Formula & System & Functional & Remark & Result \\
\hline
aqueous conversion of [Ba(C10H12N2O8)(H2O)2]²⁻ (roughly dodecahedral, singlet, ligand bound by 2 amine N and 4 carboxyl O) to [Ba(C10H12N2O8)]²⁻ (pentagonal pyramidal, singlet, ligand bound by 2 amine N and 4 carboxyl O) & balanced by liquid water; ligand, in any protonation state: ethylenediaminetetraacetate & r2SCAN-D4/SMD//B3LYP-D4 with no outer waters & not checked against measurements & Gibbs energy change under standard-state conditions at 25 °C 3.4 kJ/mol \\
free-standing rutile (P42/mnm) TiO2(110) slab with 6 cation layers & 2 × 1 lateral supercell, no passivation, Nd_Ti ×2 and V_O ×1 per 38 Å² cell, dopants in the outermost cation plane & PBEsol on r2SCAN+rVV10 geometries & the same calculation in r2SCAN+rVV10 missed its lab check & Nd segregation energy relative to the central layer of the film, negative for favorable segregation -0.204 eV per Nd \\
(001)-oriented LaNiO3/P4mm-PbZr0.5Ti0.5O3/LaNiO3 heterostructure with LaO-terminated electrodes under short-circuit boundary conditions & film thickness 17 cation planes ending in (Zr,Ti)O2, alloy treated as ordered, cubic perovskite LaNiO3 matched to the film, single-domain model with abrupt interfaces & LDA on r2SCAN+rVV10 geometries & not checked against measurements; the electrode is strained by up to 5.1%; sensitive to spin; carriers spilled into the film in r2SCAN+rVV10, so barriers and fields reflect a pinned band edge, not the interface & electric field across the film thickness (negative when opposing the polarisation) -5.0 MV/cm \\
hydroxylated α-Al2O3 (0001) with a bridging OH density of 15.3 nm⁻² & reaction O-H* + Sn(tBu)(NMe2)3 → O-Sn(tBu)(NMe2)2* + HNMe2 (first ligand exchange), cell area 1.37 nm² & rev-vdW-DF2//r2SCAN+rVV10 & r2SCAN+rVV10 missed its lab check on barriers; a lower path may exist & energy barrier relative to the adsorbed reactants 0.82 eV; relative energy of the TS (separated reactants = 0) -0.20 eV; reverse barrier from the adsorbed products 0.00 eV \\